Calculated properties

* the gas-phase dissociative electron attachment e⁻ + WCl4(NH2) → WCl3(NH2)⁻ + Cl: ωB97M-V//ωB97X-D3(BJ) (remark: not checked against measurements) thermochemical threshold energy at 0 K 1.24 eV
* gas-phase dissociative electron attachment e⁻ + TiCl(OMe) → TiCl⁻ + OCH3: ωB97M-V//ωB97X-D3(BJ) (remark: not checked against measurements) thermochemical threshold energy at 0 K 3.58 eV
* gas-phase electron-impact dissociative ionization e + BOCl → BO⁺ + Cl + 2e: B2GP-PLYP-D3(BJ)//ωB97X-D3(BJ) (remark: not checked against measurements) thermochemical threshold energy at 0 K 18.15 eV
* the gas-phase dissociative electron attachment e⁻ + WCl2Br → WClBr⁻ + Cl: B2GP-PLYP-D3(BJ)//ωB97X-D3(BJ) (remark: not checked against measurements; a ground state's spin is unsure) thermochemical threshold energy at 0 K 2.65 eV
* gas-phase DEA reaction InF₂I + e⁻ → InFI + F⁻: CCSD(T)//ωB97X-D3(BJ) (remark: not checked against measurements) thermochemical threshold energy at 0 K 1.13 eV
* the gas-phase dissociative electron attachment e⁻ + GeCl3(NH2) → GeCl2(NH2) + Cl⁻: CCSD(T)//ωB97X-D3(BJ) (remark: not checked against measurements) thermochemical threshold energy at 0 K 0.39 eV
* gas-phase dissociative electron attachment e⁻ + AlHMeCl → AlHCl⁻ + CH3: r²SCAN-D4//ωB97X-D3(BJ) (remark: not checked against measurements) thermochemical threshold energy at 0 K 1.86 eV
* gas-phase electron-impact dissociative ionization e + CoOCl₂ → CoOCl⁺ + Cl + 2e: B2GP-PLYP-D3(BJ)//ωB97X-D3(BJ) (remark: not checked against measurements; a ground state's spin is unsure; spin-contaminated; an electronic state is unsure) thermochemical threshold energy at 0 K 13.00 eV
* electron-impact fragmentation of LaH₂(OH) gas into the cation LaH(OH)⁺ and the atomic anion H⁻: ωB97M-V//ωB97X-D3(BJ) (remark: not checked against measurements) thermochemical threshold energy at 0 K 7.37 eV
* neutral loss of SH on electron ionization of gaseous P(SH)₃ (products: P(SH)₂⁺ + SH + 2 e⁻): CCSD(T)//ωB97X-D3(BJ) (remark: not checked against measurements) thermochemical threshold energy at 0 K 9.94 eV
* dissociative electron attachment to gas-phase IO₂ yielding IO⁻ + O: B2GP-PLYP-D3(BJ)//ωB97X-D3(BJ) (remark: not checked against measurements) thermochemical threshold energy at 0 K 0.14 eV
* the gas-phase dissociative ionization e⁻ + GaH2Ph → GaH2⁺ + Ph + 2 e⁻: CCSD(T)//ωB97X-D3(BJ) (remark: not checked against measurements) thermochemical threshold energy at 0 K 10.79 eV
* gas-phase dissociative electron attachment e⁻ + GeH3(OiPr) → GeH3 + OiPr⁻: PBE0-D3(BJ)//ωB97X-D3(BJ) (remark: not checked against measurements) thermochemical threshold energy at 0 K 1.93 eV
* the gas-phase ion-pair formation e⁻ + HfMeCl2 → HfCl2⁺ + CH3⁻ + e⁻: PBE0-D3(BJ)//ωB97X-D3(BJ) (remark: not checked against measurements) thermochemical threshold energy at 0 K 10.67 eV
* gas-phase dissociative ionization e⁻ + InCl(OiPr) → InCl + OiPr⁺ (rearranged) + 2 e⁻: PBE0-D3(BJ)//ωB97X-D3(BJ) (remark: not checked against measurements) thermochemical threshold energy at 0 K 6.75 eV
* the gas-phase dissociative electron attachment e⁻ + PdCp(OH) → Pd(OH) + Cp⁻: ωB97M-V//ωB97X-D3(BJ) (remark: not checked against measurements; a ground state's spin is unsure) thermochemical threshold energy at 0 K 0.27 eV